| formula | symmetry | case | theory | remark | density of states within about 0.4 eV of the Fermi level [states/eV per atom] |
|---|---|---|---|---|---|
| Mg$_5$RhAg | P4/mmm | Pd-for-Rh substitution (PdRh), sublattice concentration 1/4 | GGA-PBEsol | - | 0.416 |
| L12 VRh$_3$ | - | Nb-for-vanadium substitution (Nb$_{\mathrm{V}}$), sublattice concentration 1/8 | GGA-PBEsol | - | 0.716 |
| Zr$_3$Te$_2$ | I4/mmm | neutral Te-site vacancy (VTe), supercell size: 25 atoms | TPSS | - | 0.796 |
| L12 AuCu$_3$ | Pm$\bar{3}$m | Cd-for-Cu substitution (CdCu), sublattice concentration 1/24 | GGA-PBEsol | doubtful | 0.293 |
| HfAlC$_2$ | P4/mmm | neutral antisite Al on the Hf sublattice (AlHf), supercell size: 32 atoms | LDA | - | 0.523 |
| TaRuPt$_2$ | P4/mmm | Mo-for-Ta substitution (MoTa), sublattice concentration 1/8 | vdW-DF3-opt1 | - | 0.594 |
| Y$_8$Te | P$\bar{6}$2m | neutral Y-site vacancy (VY) (13-fold site), supercell size: 27 atoms | GGA-PBEsol | - | 1.296 |
| Sc4BiTe2Se | I4/mmm | - | SCAN | - | 0.626 |